Computed values

| Formula | Space group | System | Method | Remark | ΔE_sub [eV] |
|---|---|---|---|---|---|
| Ba3SiCl2 | Immm, No. 71 | selenium substitutional on chlorine, 1 in 10 | r²SCAN | - | 0.22 |
| delafossite AgInO2 | R-3m | Fe substituting for In, 1 in 7 | r²SCAN | doubtful: the run may have ended in a false, metastable or unconverged electronic or spin state | 2.01 |
| Zr2AgIn | I4/mmm, No. 139 | magnesium substitutional on indium, 1 in 8 | PET-OMat-S (machine-learned potential) | - | 0.85 |
| Ta4Nb2C3 | P3m1, No. 156 | phosphorus substitutional on carbon (site 1 of 3), 1 in 12 | HSE06 | - | 2.24 |
| Nb4Cu3 | Cmmm, No. 65 | hafnium substitutional on niobium (15-fold site), 1 in 16 | r2SCAN+D3(BJ)-ATM+SOC | doubtful: it includes the strain energy of another functional's geometry | -0.39 |
| CdSnS2 | P4/mmm, No. 123 | gallium substitutional on tin, 1 in 8 | SCAN | doubtful: it includes the strain energy of another functional's geometry | 0.00 |
| MgCuO2 | Cmme, No. 67 | lithium substitutional on copper, 1 in 8 | PET-MAD-S 1.6 (machine-learned potential) | - | -2.61 |
| TiV4W | F-43m, No. 216 | hafnium substitutional on vanadium, 1 in 16 | mBEEF | doubtful: it includes the strain energy of another functional's geometry | 1.28 |